{"formula": "CaCrF6", "sg": "R-3", "case": "neutral vacant calcium site (VCa), 32-atom supercell, elemental reference states", "xc": "r²SCAN+rVV10", "remark": "doubtful: it includes the strain energy of another functional's geometry", "E_form [eV]": 11.58}
{"formula": "Sr2TiOsO6", "sg": "Fm-3m", "case": "neutral vacant osmium site (VOs), 40-atom supercell, elemental reference states", "xc": "DFT-HSE06", "remark": "doubtful: it includes the strain energy of another functional's geometry", "E_form [eV]": 2.70}
{"formula": "CdHgSTe", "sg": "R3m", "case": "neutral cadmium-on-mercury antisite (CdHg) (next to 3 S and 1 Te), 32-atom supercell, elemental reference states", "xc": "DFT-PBEsol", "E_form [eV]": -0.73}
{"formula": "Ta2W3Mo2", "sg": "C2/m", "case": "neutral Ta vacancy, 28-atom cell, from the pure elements", "xc": "SevenNet-l3i5 (machine-learned potential)", "E_form [eV]": 3.08}
{"formula": "Ti3MoAl2", "sg": "P-3m1", "case": "neutral Ti-on-Mo antisite, 54-atom cell, from the pure elements", "xc": "rev-vdW-DF2", "remark": "doubtful: it includes the strain energy of another functional's geometry", "E_form [eV]": 0.73}
{"formula": "Ba4PdSeI2", "sg": "P2/m", "case": "neutral vacant palladium site (VPd), 32-atom supercell, elemental reference states", "xc": "DFT-HSE06", "remark": "doubtful: it includes the strain energy of another functional's geometry", "E_form [eV]": 1.76}
{"formula": "Zr3Cr2N5", "sg": "C2/m", "case": "neutral vacant zirconium site (VZr) (site 2 of 2), 30-atom supercell, elemental reference states", "xc": "PET-OMat-S (machine-learned potential)", "E_form [eV]": 2.42}
{"formula": "In6N5As", "sg": "P3m1", "case": "neutral vacant nitrogen site (VN) (site 2 of 5), 36-atom supercell, elemental reference states", "xc": "PET-OMat-S (machine-learned potential)", "E_form [eV]": 1.19}
{"formula": "Ag2Cu7Al3", "sg": "Imm2", "case": "neutral vacant copper site (VCu) (site 2 of 4), 36-atom supercell, elemental reference states", "xc": "DFT (LDA)", "remark": "doubtful: it includes the strain energy of another functional's geometry", "E_form [eV]": 1.07}
{"formula": "1T-HfTe2", "sg": "P-3m1", "case": "neutral Hf vacancy, 27-atom cell, Hf-rich", "xc": "r²SCAN+D3(BJ)", "E_form [eV]": 4.88}
{"formula": "Mg2Pd4In3", "sg": "P-3m1", "case": "neutral magnesium-on-palladium antisite (MgPd) (8-fold site), 36-atom supercell, elemental reference states", "xc": "DFT-HSE06", "remark": "doubtful: it includes the strain energy of another functional's geometry", "E_form [eV]": 1.35}
{"formula": "ZrTi4NbN6", "sg": "P3m1", "case": "neutral vacant titanium site (VTi) (site 3 of 4), 48-atom supercell, elemental reference states", "xc": "DFT-HSE06", "remark": "doubtful: it includes the strain energy of another functional's geometry", "E_form [eV]": 3.13}